Computed values

Q: What does DFT-HSE06 give for MgCu2-type LaAl2 (remark: not checked against measurements)?
A: The Sharvin conductance per unit area through the (001) plane is 0.468 ×10¹⁵ S/m², the Sharvin conductance per unit area through the (110) plane is 0.461 ×10¹⁵ S/m², the Sharvin conductance per unit area through the (111) plane is 0.469 ×10¹⁵ S/m² and the direction-averaged specific Sharvin conductance is 0.468 ×10¹⁵ S/m².

Q: What does DFT-HSE06 give for beta′-ZnCu (remark: not checked against measurements)?
A: The Sharvin conductance per unit area through the (001) plane is 1.04 ×10¹⁵ S/m², the Sharvin conductance per unit area through the (110) plane is 1.03 ×10¹⁵ S/m², the Sharvin conductance per unit area through the (111) plane is 1.09 ×10¹⁵ S/m² and the direction-averaged specific Sharvin conductance is 1.05 ×10¹⁵ S/m².

Task: estimate the DFT-HSE06 result for AgMgY (space group P-62m) (at the r2SCAN equilibrium geometry).
Answer: Sharvin conductance per unit area through the (0001) plane 0.656 ×10¹⁵ S/m², Sharvin conductance per unit area through the (10-10) plane 0.378 ×10¹⁵ S/m², Sharvin conductance per unit area through the (11-20) plane 0.380 ×10¹⁵ S/m² and Sharvin conductance per unit area through the (10-11) plane 0.647 ×10¹⁵ S/m²

Q: What does LAK give for Bi2CoHf6 (space group P-62m) (at the r2SCAN equilibrium geometry)?
A: The Sharvin conductance per unit area through the (0001) plane is 0.725 ×10¹⁵ S/m², the Sharvin conductance per unit area through the (10-10) plane is 0.170 ×10¹⁵ S/m², the Sharvin conductance per unit area through the (11-20) plane is 0.169 ×10¹⁵ S/m² and the Sharvin conductance per unit area through the (10-11) plane is 0.643 ×10¹⁵ S/m².

Q: What does DFT-PBEsol give for Ir6Sn5B2 (space group P-62m) (r2SCAN structure)?
A: The Sharvin conductance per unit area through the (0001) plane is 0.327 ×10¹⁵ S/m², the Sharvin conductance per unit area through the (10-10) plane is 0.230 ×10¹⁵ S/m², the Sharvin conductance per unit area through the (11-20) plane is 0.237 ×10¹⁵ S/m² and the Sharvin conductance per unit area through the (10-11) plane is 0.274 ×10¹⁵ S/m².

Task: estimate the DFT-r2SCAN result for Rh2CaB2 (space group Fddd) (r²SCAN geometry, a < b < c setting).
Answer: Sharvin conductance per unit area through the (111) plane 0.195 ×10¹⁵ S/m²

Task: estimate the TASK result for Ni3Li5N3 (space group P-62m) (remark: not checked against measurements).
Answer: Sharvin conductance per unit area through the (0001) plane 1.28 ×10¹⁵ S/m², Sharvin conductance per unit area through the (10-10) plane 0.109 ×10¹⁵ S/m², Sharvin conductance per unit area through the (11-20) plane 0.113 ×10¹⁵ S/m², Sharvin conductance per unit area through the (10-11) plane 1.09 ×10¹⁵ S/m² and direction-averaged specific Sharvin conductance 0.652 ×10¹⁵ S/m²

Task: estimate the DFT-r2SCAN result for AlB2-type Ga2Ca (at the r2SCAN equilibrium geometry) (remark: the lattice has imaginary phonons at 295 K in one or more functionals).
Answer: Sharvin conductance per unit area through the (0001) plane 0.460 ×10¹⁵ S/m², Sharvin conductance per unit area through the (10-10) plane 0.454 ×10¹⁵ S/m², Sharvin conductance per unit area through the (11-20) plane 0.457 ×10¹⁵ S/m² and Sharvin conductance per unit area through the (10-11) plane 0.459 ×10¹⁵ S/m²

Q: What does LAK give for PtYGe (space group Pnma) (r2SCAN-optimized geometry with lattice parameters b < a < c)?
A: The Sharvin conductance per unit area through the (001) plane is 0.338 ×10¹⁵ S/m², the Sharvin conductance per unit area through the (100) plane is 0.386 ×10¹⁵ S/m², the Sharvin conductance per unit area through the (010) plane is 0.543 ×10¹⁵ S/m², the Sharvin conductance per unit area through the (110) plane is 0.500 ×10¹⁵ S/m², the Sharvin conductance per unit area through the (101) plane is 0.367 ×10¹⁵ S/m² and the Sharvin conductance per unit area through the (011) plane is 0.506 ×10¹⁵ S/m².

Task: estimate the DFT-r2SCAN result for D022 Ni3V (space group I4/mmm) (remark: not checked against measurements).
Answer: Sharvin conductance per unit area through the (001) plane 0.635 ×10¹⁵ S/m², Sharvin conductance per unit area through the (100) plane 0.590 ×10¹⁵ S/m², Sharvin conductance per unit area through the (110) plane 0.628 ×10¹⁵ S/m², Sharvin conductance per unit area through the (101) plane 0.600 ×10¹⁵ S/m², Sharvin conductance per unit area through the (111) plane 0.632 ×10¹⁵ S/m² and direction-averaged specific Sharvin conductance 0.623 ×10¹⁵ S/m²

Q: What does r2SCAN+SOC give for Ga2NiCa (space group Cmcm) (r2SCAN-optimized geometry with lattice parameters a < c < b)?
A: The Sharvin conductance per unit area through the (111) plane is 0.611 ×10¹⁵ S/m².

Task: estimate the DFT-HSE06 result for Zr3O (space group P6322) (at the r2SCAN equilibrium geometry).
Answer: Sharvin conductance per unit area through the (0001) plane 0.464 ×10¹⁵ S/m², Sharvin conductance per unit area through the (10-10) plane 0.216 ×10¹⁵ S/m², Sharvin conductance per unit area through the (11-20) plane 0.218 ×10¹⁵ S/m² and Sharvin conductance per unit area through the (10-11) plane 0.383 ×10¹⁵ S/m²

Q: What does DFT-HSE06 give for SnNi2Hf2 (space group P42/mnm) (at the r2SCAN equilibrium geometry)?
A: The Sharvin conductance per unit area through the (001) plane is 0.278 ×10¹⁵ S/m², the Sharvin conductance per unit area through the (100) plane is 0.210 ×10¹⁵ S/m², the Sharvin conductance per unit area through the (110) plane is 0.201 ×10¹⁵ S/m², the Sharvin conductance per unit area through the (101) plane is 0.256 ×10¹⁵ S/m² and the Sharvin conductance per unit area through the (111) plane is 0.244 ×10¹⁵ S/m².

Task: estimate the LAK result for Li2MgIn (space group Fm-3m) (remark: not checked against measurements).
Answer: Sharvin conductance per unit area through the (001) plane 0.619 ×10¹⁵ S/m², Sharvin conductance per unit area through the (110) plane 0.642 ×10¹⁵ S/m², Sharvin conductance per unit area through the (111) plane 0.668 ×10¹⁵ S/m² and direction-averaged specific Sharvin conductance 0.645 ×10¹⁵ S/m²

Q: What does LAK give for Au7K4Ge2 (space group R-3m) (at the r2SCAN equilibrium geometry)?
A: The Sharvin conductance per unit area through the (0001) plane is 0.227 ×10¹⁵ S/m², the Sharvin conductance per unit area through the (10-10) plane is 0.155 ×10¹⁵ S/m², the Sharvin conductance per unit area through the (11-20) plane is 0.153 ×10¹⁵ S/m² and the Sharvin conductance per unit area through the (10-11) plane is 0.159 ×10¹⁵ S/m².

Q: What does r2SCAN+SOC give for RuScSi (space group P-62m) (at the r2SCAN equilibrium geometry)?
A: The Sharvin conductance per unit area through the (0001) plane is 0.388 ×10¹⁵ S/m², the Sharvin conductance per unit area through the (10-10) plane is 0.0817 ×10¹⁵ S/m², the Sharvin conductance per unit area through the (11-20) plane is 0.0807 ×10¹⁵ S/m² and the Sharvin conductance per unit area through the (10-11) plane is 0.339 ×10¹⁵ S/m².